Computed values

When tricarbonyl(cycloheptatriene)molybdenum adsorbed on a-Al<sub>2</sub>O<sub>3</sub> with an OH site density of 7.2 sites/nm² (A = 1.11 nm² per cell) is calculated with ωB97M-V//r²SCAN+rVV10 (remark: not checked against measurements; one patch of a glass that a learned potential made; the slab has a lower form), the molecular adsorption energy (negative if bound) is -1.18 eV.
We ran ωB97M-V//r²SCAN+rVV10 on HfI4 adsorbed on a full inhibitor layer of acetic acid (bound by AcOH + NH2* → C2H3O2* + NH3; 4.3 per nm²) on non-crystalline Si<sub>3</sub>N<sub>4</sub> with 4.3 surface NH<sub>2</sub> and 4.3 surface NH per square nanometer (A = 1.16 nm² per cell) (remark: not checked against measurements; one patch of a glass that a learned potential made; the slab has a lower form) and found that its molecular adsorption energy (negative if bound) is -1.70 eV.
We ran rev-vdW-DF2//r²SCAN+rVV10 on Mo(C6H6)2 adsorbed on a full inhibitor layer of butanethiol (bound by BuSH → C4H9S* + ½ H2; 5.9 per nm²), less one molecule per cell, on bare Mo(110) slab (A = 1.54 nm² per cell) (remark: not checked against measurements; a structure isn't fully relaxed) and found that its molecular adsorption energy (negative if bound) is -0.53 eV.
When tricarbonyl(trimethylenemethane)ruthenium adsorbed on a full inhibitor layer of 2,2,6,6-tetramethyl-3,5-heptanedione (enol) (bound by Hthd → C11H19O2* + ½ H2; 1.3 per nm²) on bare Cu(111) slab (A = 1.48 nm² per cell) is calculated with rev-vdW-DF2//r²SCAN+rVV10 (remark: not checked against measurements; the inhibitors move aside, over an unknown barrier), the molecular adsorption energy (negative if bound) is -0.10 eV.
When trimethylaluminium adsorbed on a full inhibitor layer of bis(dimethylamino)dimethylsilane (bound by SiMe2(NMe2)2 → SiC6H17N2* + ½ H2; 1.9 per nm²), less one molecule per cell, on bare Ru(0001) slab (A = 1.57 nm² per cell) is calculated with optB88-vdW//r²SCAN+rVV10 (remark: not checked against measurements), the molecular adsorption energy (negative if bound) is -1.61 eV.
We ran r²SCAN+rVV10 on butyltrihydroxysilane adsorbed on methylated a-SiO<sub>2</sub> slab modeling SiOCH, bearing 2.8 Si-CH<sub>3</sub> groups and 1.4 OH groups per nm² (A = 1.45 nm² per cell) (remark: not checked against measurements; one patch of a glass that a learned potential made; the slab may have a lower form) and found that its molecular adsorption energy (negative if bound) is -1.12 eV.
When HfI4 adsorbed on a full inhibitor layer of ethanol (bound by EtOH + OH* → C2H5O* + H2O; 5.9 per nm²), less one molecule per cell, on a-HfO<sub>2</sub> with an OH site density of 6.7 sites/nm² (A = 1.19 nm² per cell) is calculated with rev-vdW-DF2//r²SCAN+rVV10 (remark: not checked against measurements; one patch of a glass that a learned potential made), the molecular adsorption energy (negative if bound) is -0.68 eV.
When Mo(C6H6)2 adsorbed on a full inhibitor layer of butanethiol (bound by BuSH → C4H9S* + ½ H2; 5.6 per nm²), less one molecule per cell, on bare (100) face of TiN (A = 1.78 nm² per cell) is calculated with optB88-vdW//r²SCAN+rVV10 (remark: not checked against measurements; a structure isn't fully relaxed; the reference layer relaxed to a lower form), the molecular adsorption energy (negative if bound) is -0.78 eV.
We ran r²SCAN+rVV10 on bis(ethylcyclopentadienyl)ruthenium adsorbed on a full inhibitor layer of aniline (bound by aniline → C6H6N* + ½ H2; 2.0 per nm²), less one molecule per cell, on bare Co(0001) slab (A = 1.47 nm² per cell) (remark: not checked against measurements) and found that its molecular adsorption energy (negative if bound) is -1.24 eV.
When (cyclopentadienyl)tris(dimethylamido)hafnium adsorbed on a full inhibitor layer of octylphosphonic acid (bound by OctPO3H2 → PC8H18O3* + ½ H2; 5.4 per nm²) on bare W(110) slab (A = 1.48 nm² per cell) is calculated with rev-vdW-DF2//r²SCAN+rVV10 (remark: not checked against measurements), the molecular adsorption energy (negative if bound) is -0.53 eV.
When tetrakis(dimethylamido)hafnium adsorbed on a full inhibitor layer of bis(dimethylamino)dimethylsilane (bound by SiMe2(NMe2)2 + H* → SiC4H12N* + C2H7N; 2.3 per nm²), less one molecule per cell, on hydroxylated m-ZrO<sub>2</sub>(-111) with 4.5 bridging OH/nm² (A = 1.33 nm² per cell) is calculated with rev-vdW-DF2//r²SCAN+rVV10 (remark: not checked against measurements), the molecular adsorption energy (negative if bound) is -1.46 eV.